C11b tungsten disilicide, +1% strain applied along the [001] axis by PET-OMat-S (machine-learned potential) => wavenumber of the lowest-lying optical phonon at the Brillouin zone centre (negative if imaginary) 254.6 cm-1
tetragonal Ni8CO (P4/mmm, No. 123), ferromagnetically ordered by PBEsol => density of states within about 0.2 eV of the Fermi energy 1.341 states/eV per atom, electron spin polarization in an energy window around EF -41.39 %, maximum spin magnetic moment on a single atom 0.642 μB
hexagonal CuBi (P63/mmc, No. 194), +3.6% [1-100] uniaxial strain, lateral dimensions fixed by PBEsol => wavenumber of the lowest-lying optical phonon at the Brillouin zone centre (negative if imaginary) 50.38 cm-1
vanadium(III) bromide (VBr3), two-dimensional crystal by LAK => E_vac − E_VBM 6.27 eV
tetragonal ordered Ge0.2Si0.8C (I-4m2, No. 119) by PBEsol => unit-cell edge length a 3.111 Å, unit-cell parameter c 21.98 Å, density ρ 3.826 g/cm³, average nearest-neighbor distance ⟨dNN⟩ 1.897 Å, shortest Si–neighbor distance in the first coordination shell 1.886 Å, first-shell Si bond distance (max.) 1.895 Å
CsInSe3 (P21/c) by WC (remark: doubtful: it includes the strain energy of another functional's geometry) => heat of formation -0.71 eV per atom
α-germanium nitride, biaxially strained by -1.6% in the (0001) plane by PBEsol => conduction-band effective mass 0.26 m₀
orthorhombic ordered Hf0.5Ti0.5O2 (Pmmm, No. 47), +6.75% shear, axes [001] and [100] by PBE0 => theoretical Eg (direct) 4.095 eV
rhombohedral ordered In0.5Ga0.5P0.5As0.5 (R3m, No. 160) by r2SCAN => cell volume per atom 24.3 Å³/atom
AgAl3 (C2/m) by PBEsol (remark: doubtful: the k-mesh, or the interpolation on it, may be too coarse) => density of states within about 0.2 eV of the Fermi energy 0.324 states/eV per atom
Zn2AsI (R3m) by PET-OMat-S (machine-learned potential) (remark: doubtful: it relaxed to a cell whose proportions differ from the given one's by over 8%) => wavenumber of the lowest-lying optical phonon at the Brillouin zone centre (negative if imaginary) 49.76 cm-1
tetragonal Fe5Rh4Ni (P4/m, No. 83) by PBE => total magnetic moment per atom 2.04 μB/atom
CaMnAsBi (I4/mmm), +1.5% biaxial strain in the (001) plane by HSE03 (remark: doubtful: the step to a band edge, which was taken from another method's bands, may not hold here) => theoretical Eg (direct) 0.338 eV
beta-NaFeO2-type lithium thioindate, +1.5% shear, axes [100] and [010] by HSE06@PBE => theoretical VBM–CBM gap 3.11 eV; vs experiment: unstrained LiInS2 (Pna21): band gap 3.57 eV (298 K)
trigonal ordered Cd0.75Zn0.25S (P3m1, No. 156) by LDA => hole effective mass (harmonic mean over directions) 0.334 m₀
cubic molybdenum monocarbide (MoC) (F-43m, No. 216) by PBEsol => density of states within about 0.2 eV of the Fermi energy 0.586 states/eV per atom, mean carrier speed at the Fermi energy 3.986 10⁵ m/s